First-principles data

According to r2SCAN meta-GGA, HfPbS$_3$ (Pnma, no. 62) has a density of 6.59 g/cm³, an energy above competing phases of -14 meV/atom and a cohesive energy of 4.97 eV/atom. In the lab, HfPbS3 (Pnma) shows a density of 6.84 g/cm³ (orthorhombic, X-ray density). According to r2SCAN+U, Mg8MnMo15O32 (P-1) has a density of 5.42 g/cm³ and an energy above competing phases of 13 meV/atom. At the r2SCAN meta-GGA level, HfTa2GeC2 (P63/mmc) shows a density of 13.02 g/cm³, an energy above competing phases of 20 meV/atom, a cohesive energy of 7.61 eV/atom and a states at Fermi level of 0.35 per eV per atom. At the r2SCAN meta-GGA level, Al$_8$Rh$_{10}$CsTe$_2$ (P4/mmm, no. 123) shows a density of 7.69 g/cm³, an energy above competing phases of 4 meV/atom, a cohesive energy of 5.24 eV/atom and a states at Fermi level of 0.31 per eV per atom. According to r2SCAN meta-GGA, WScC$_2$ (R$\bar{3}$m, no. 166) has a density of 9.46 g/cm³, an energy above competing phases of -18 meV/atom, a cohesive energy of 7.28 eV/atom and a states at Fermi level of 0.40 per eV per atom. At the r2SCAN meta-GGA level, Mo$_{26}$Sc (Im$\bar{3}$m, no. 229) shows a density of 9.91 g/cm³, an energy above competing phases of -4 meV/atom, a cohesive energy of 5.58 eV/atom and a states at Fermi level of 0.46 per eV per atom. According to r2SCAN meta-GGA, IrLiSi$_2$ (Cmcm, no. 63) has a density of 7.41 g/cm³, a cohesive energy of 5.05 eV/atom and a states at Fermi level of 0.307 per eV per atom. According to r2SCAN+rVV10, TiTl$_2$O$_3$ (Pnma, no. 62) has a density of 7.50 g/cm³, an energy above competing phases of -33 meV/atom and a cohesive energy of 5.12 eV/atom. According to r2SCAN meta-GGA, IrLa$_2$O$_6$ (P2$_1$/c, no. 14) has a density of 7.12 g/cm³, an energy above competing phases of -31 meV/atom and a cohesive energy of 6.03 eV/atom. According to r2SCAN meta-GGA, Cu$_6$RbO$_8$ (Pmmm, no. 47) has a density of 4.69 g/cm³, an energy above competing phases of 35 meV/atom, a cohesive energy of 3.91 eV/atom and a states at Fermi level of 0.22 per eV per atom. According to r2SCAN meta-GGA, KAgMgSiO4 (Pc) has a density of 3.91 g/cm³, an energy above competing phases of 57 meV/atom and a cohesive energy of 4.96 eV/atom. At the r2SCAN+rVV10 level, NiSeO3 (Pnma) shows a density of 5.74 g/cm³ and a cohesive energy of 4.27 eV/atom.